Computed values

LAK run on GeSi₂W₃ (P4/mmm, #123) (remark: doubtful: it includes the strain energy of another functional's geometry) finished: ΔEf = 0.42 eV/atom
vdW-DF-C09 run on InIrNb (P-62m, #189) finished: density of states within about 0.2 eV of the Fermi energy = 0.433 states/eV per atom
HSE06 hybrid DFT run on InAl3SbAs3 (P3m1), -1.5% biaxial strain in the (10-10) plane finished: theoretical band gap = 1.11 eV
DFT (PBEsol) run on TlGaF6 (R-3) finished: lowest optical phonon frequency at Γ (imaginary shown as negative) = 116.6 1/cm, relative permittivity εr (electronic contribution, averaged over directions) = 2.761, direction-averaged n(0) = 1.662, birefringence (ne − no) = 0.026